crystal	space group	functional	ΔE_f [eV/atom]
TaRh	Pmma	hybrid DFT (HSE06)	-0.59